{"formula": "LaHf2Ir2", "sg": "I4/mmm", "xc": "r2SCAN", "calculated density [g/cc]": 13.04, "E_hull (compound itself excluded from the hull) [meV atom⁻¹]": -15, "atomization energy per atom [eV atom⁻¹]": 7.08, "DOS at E_F [per eV per atom]": 0.84}
{"formula": "Ge4Se3S", "sg": "Pm, No. 6", "xc": "r2SCAN+D4", "compression modulus [GPa]": 26}
{"formula": "AlGeTe", "sg": "R-3m, No. 166", "xc": "HSE06", "computed minimum direct energy gap [eV]": 1.14, "computed band gap in the presence of spin-orbit coupling [eV]": 1.07}
{"formula": "Bi13Se2", "sg": "P-3m1, No. 164", "xc": "r2SCAN+rVV10", "computed E_g [eV]": 0.00}
{"formula": "Nd3ZnAlO7", "sg": "P63, No. 173", "xc": "r2SCAN", "calculated density [g/cc]": 6.68, "E_hull (compound itself excluded from the hull) [meV atom⁻¹]": 66}
{"formula": "Co2PtGe4As2", "sg": "P21/c, No. 14", "xc": "r2SCAN", "remark": "the magnetic order is undecided", "total magnetic moment per atom [μB/atom]": 0.10}
{"formula": "Sc2O2Te", "sg": "P21/m, No. 11", "xc": "r2SCAN", "modulus of elasticity in shear [GPa]": 39, "E [GPa]": 103}
{"formula": "Y2WN4", "sg": "Pnma", "xc": "HSE06", "computed minimum direct energy gap [eV]": 3.40, "computed band gap in the presence of spin-orbit coupling [eV]": 3.19, "calculated density [g/cc]": 6.47, "E_hull (compound itself excluded from the hull) [meV atom⁻¹]": -70}